Simulation summary

crystal	symmetry	functional	result
Co2Pt3	I4/mmm	DFT (r2SCAN)	NN Co–Pt separation 2.62 Å
AuKI4	P21/c, no. 14	r2SCAN+rVV10 shifted to the HSE06 gap	refractive index for 589 nm light polarised at an angle of 6° to the a-axis 2.06; refractive index along the b axis at 589 nm 2.68; refractive index at 589 nm nearly normal to the ab plane 4.06
CuNaCs2F6	Fm-3m, no. 225	r2SCAN shifted to the HSE06 gap	energy at which direct absorption first reaches 10 per micrometre 4.64 eV; α_dir(589 nm) 0.00 per μm; theoretical maximum power conversion efficiency of a 0.5 μm thick solar cell from direct absorption 0.0 %
Au2PdBa5O	Cmc21, no. 36	DFT (r2SCAN)	formation energy per atom -1.08 eV/atom
AgCrUS4	Imma	DFT (r2SCAN)	Bader volume averaged over Ag sites 22.1 Å^3; Bader volume averaged over Cr sites 10.1 Å^3; Bader volume averaged over U sites 19.4 Å^3; Bader volume averaged over S sites 25.3 Å^3
ZrK2I2Cl4	I4/mmm, no. 139	hybrid DFT (HSE06)	calculated band gap 3.64 eV
CuCs3Cl4	Pmn21, no. 31	r2SCAN+rVV10	atomic volume 40.4 Å³ per atom
AmSe2Cl2	C2/m	r2SCAN+rVV10	net magnetization 0.00 Bohr magnetons per atom
Ni4ScSi2	P42/mnm, no. 136	DFT (r2SCAN)	CIE 1976 lightness 79; a* value 0.00; CIE b* 9; colour coordinate C* (CIELAB) 9
ordered MgGa0.8Al0.2	P4/mmm, no. 123	DFT (r2SCAN)	NN Mg–Ga separation 2.94 Å; smallest aluminum–aluminum separation d_min 2.99 Å
VSnMgCl6	P-31c, no. 163	r2SCAN+U shifted to the HSE06 gap	energy at which direct absorption first reaches 1 per micrometre 3.46 eV; calculated excess of the optical onset over the energy gap 0.11 eV; energy at which direct absorption first reaches 10 per micrometre 3.79 eV; α_dir(589 nm) 0.00 per μm; theoretical maximum power conversion efficiency of a 0.5 μm thick solar cell from direct absorption 1.4 %
AcBa2SbO6	R-3, no. 148	r2SCAN shifted to the HSE06 gap	energy at which direct absorption first reaches 1 per micrometre 6.03 eV; calculated excess of the optical onset over the energy gap 0.62 eV; energy at which direct absorption first reaches 10 per micrometre 6.31 eV; α_dir(589 nm) 0.00 per μm; theoretical maximum power conversion efficiency of a 0.5 μm thick solar cell from direct absorption 0.0 %
C12H16Cl4N2Pd	C2/m, no. 12	r2SCAN+rVV10	pressure derivative of the band gap -9.2 meV/GPa; calculated band gap volume deformation potential 0.12 eV; calculated direct-gap volume deformation potential aV 0.13 eV; modulus of hydrostatic compression 13.0 GPa
Tm2SmK3S6	C2/m, no. 12	r2SCAN+rVV10	formation energy per atom -2.19 eV/atom
CrAlLa2S6	P21/c, no. 14	DFT (r2SCAN)	Vzz(La) -5.99 ×10²¹ V/m²; lanthanum electric field gradient (EFG) asymmetry parameter 0.52; magnitude of e²qQ/h at the La site 29.8 MHz; highest-frequency La NQR line 6.22 MHz; Vzz(Al) 1.00 ×10²¹ V/m²; aluminum electric field gradient (EFG) asymmetry parameter 0.57
VLiRb2Cl6	C2/m, no. 12	r2SCAN+U+rVV10	net magnetization 0.00 Bohr magnetons per atom